Calculated properties

When a C_Si-S_Si pair in Si-I (charge +1, spin 1/2, about C3v symmetry, nucleus: S with 3 Si at 2.30 to 2.31 Å, part of the defect, 3.21 Å from the atom with the most spin) is calculated with r2SCAN on HSE06 geometries (remark: sensitive to the k-mesh), the quadrupole coupling eQVzz/h of ³³S is 23.3 MHz and the net spin on the atom (in its Voronoi cell) is 0.018 electrons. We ran PBEsol on HSE06 geometries on the point defect S_O in c-In2O3 (charge +1, spin 1/2, about C1 symmetry, nucleus: S with 4 In at 2.36 to 2.81 Å and 1 O at 2.38 Å, part of the defect and with the most spin) (remark: this charge is never the stable one) and found that its quadrupole coupling eQVzz/h of ³³S is -23.6 MHz and its net spin on the atom (in its Voronoi cell) is 0.390 electrons. We ran r2SCAN on HSE06 geometries on the point defect S_O in monoclinic HfO2 (charge +1, spin 1/2, on the O site with 3 Hf at a mean 2.08 Å, about C1 symmetry, nucleus: S with 2 O at 2.35 to 2.58 Å and 4 Hf at 2.43 to 2.89 Å, part of the defect and with the most spin) (remark: this charge is never the stable one) and found that its quadrupole coupling eQVzz/h of ³³S is -30.2 MHz and its net spin on the atom (in its Voronoi cell) is 0.528 electrons.